DFT results

Calculations on a surface F atom (bonded to Si, and to Zr of the adsorbate; 0.1 Å above the adsorbate-free surface's top heavy atom) beside intact adsorbed Zr(NMe2)4 on fluorine-passivated Si(100)-2×1 surface with a single F on every dimer atom (adsorbed at a surface density of 0.85 × 10¹⁴ per cm²) with r²SCAN+rVV10 (remark: at best metastable, as a reacted form is lower) yield a fluorine–silicon bond length of 1.95 Å and a r(F_surf–Zr_ads) of 2.27 Å.
Calculations on an F atom (bonded to Si) of intact adsorbed SiF2 on HfO2(-111) (monoclinic, hydroxylated, 2.3 terminal OH nm⁻² + 2.3 bridging OH nm⁻²) (adsorbed at a surface density of 0.76 × 10¹⁴ per cm²) with r²SCAN+rVV10 yield a fluorine–silicon bond length of 1.61 Å and a perpendicular height above the outermost heavy atom of the adsorbate-free substrate of 2.2 Å.